crystal, case, theory, 1D u_rms(Zn) at 0 K (r2SCAN) [Å], 1D u_rms(Zn) at 298 K (r2SCAN) [Å]
C₂Ti₃Zn MAX phase, "element: Zn, at: M", "r2SCAN, harmonic", 0.0545, 0.130